Within DFT-LDA, the tungsten molybdenum nitride WMo3N4 (#187) is found to have a density of states within about 0.4 eV of the Fermi level of 0.391 states/eV per atom.
Within LDA (VWN), Si4GeC3 (P-43m) (remark: doubtful) is found to have a density of states within about 0.4 eV of the Fermi level of 0.097 states/eV per atom.
The P_As defect (site 1 of 2) in TiP-type zirconium monoarsenide (25% P) was studied in DFT-LDA, where its density of states within about 0.4 eV of the Fermi level equals 0.329 states/eV per atom.
Within DFT (PBEsol), α-tungsten diphosphide is found to have a density of states within about 0.4 eV of the Fermi level of 0.303 states/eV per atom.
Within DFT (PBEsol), the zirconium titanium nitride ZrTiN2 (#166) is found to have a density of states within about 0.4 eV of the Fermi level of 0.359 states/eV per atom.
Within DFT (PBE), the As_i^{×} defect in As3 In6 P1 Sb2 (#156) (36-atom cell) is found to have a density of states within about 0.4 eV of the Fermi level of 0.420 states/eV per atom.
Sc substituting for Hf in C14 HfAl2 (P63/mmc) (1 in 12) was studied in r2SCAN meta-GGA, where its density of states within about 0.4 eV of the Fermi level equals 0.336 states/eV per atom.
β-tin Si (I41/amd) was studied in r2SCAN meta-GGA, where its density of states within about 0.4 eV of the Fermi level equals 0.328 states/eV per atom.
Within r2SCAN+D3(BJ)-ATM, the hafnium tungsten oxide HfWO4 (#65) (under -1% of biaxial strain in the (001) plane ({001} on the underlying tetragonal axes)) is found to have a density of states within about 0.4 eV of the Fermi level of 0.603 states/eV per atom.
Within DFT-LDA, the Ag_Mo^{×} defect (14-fold site) in Mo-Ag compound Mo3Ag (#10) (24-atom cell) is found to have a density of states within about 0.4 eV of the Fermi level of 0.755 states/eV per atom.
The As_Ge defect in yttrium aluminum germanide YAl2Ge2 (#164) (1 in 12) was studied in SCAN, where its density of states within about 0.4 eV of the Fermi level equals 0.301 states/eV per atom.
filled skutterudite LaFe4P12 was studied in rev-vdW-DF2 (remark: doubtful), where its density of states within about 0.4 eV of the Fermi level equals 0.297 states/eV per atom.